{"formula": "Ba2RhOF6", "sg": "Cc", "xc": "r2SCAN shifted to the HSE06 gap", "optical constant n at 589 nm": 1.80}
{"formula": "AgZn2WO6", "sg": "C2/m", "xc": "r2SCAN shifted to the HSE06 gap", "optical constant n at 589 nm": 2.03}
{"formula": "HgCrF6", "sg": "P-1", "xc": "r2SCAN+U shifted to the HSE06 gap", "refractive index (589 nm, 32° from c)": 1.67, "n(589 nm) at 27° from the b axis": 1.79, "principal refractive index at 589 nm (68° from a)": 1.83}
{"formula": "K4Ce3PmS8", "sg": "R-3m", "xc": "r2SCAN+rVV10 shifted to the HSE06 gap", "n_o(589 nm)": 2.11, "n_c(589 nm)": 1.99}
{"formula": "AmS2Cl2", "sg": "C2/m", "xc": "r2SCAN+rVV10 shifted to the HSE06 gap", "optical constant n at 589 nm": 1.58}
{"formula": "InCrF3", "sg": "P-1", "xc": "r2SCAN+U+rVV10 shifted to the HSE06 gap", "principal refractive index at 589 nm (43° from a)": 1.99, "refractive index (589 nm, 44° from c)": 2.62, "n(589 nm) at 34° from the b axis": 9.07}
{"formula": "NaAlH2", "sg": "Pm", "xc": "r2SCAN shifted to the HSE06 gap", "optical constant n at 589 nm": 3.56}
{"formula": "FeO3", "sg": "C2/m", "xc": "r2SCAN+U+rVV10 shifted to the HSE06 gap", "principal refractive index at 589 nm (5° from a)": 1.83, "principal refractive index at 589 nm (axis nearly normal to the ab plane)": 2.39, "n(589 nm) at 6° from the b axis": 2.96}